Simulation summary

Within r2SCAN, Ta2N (P-31m) is found to have a sum of the 0 K compliance matrix elements S11 and S12 of 1.98 1/TPa, a 0 K compliance matrix element S13 of -0.82 1/TPa and a 0 K compliance matrix element S33 of 2.70 1/TPa.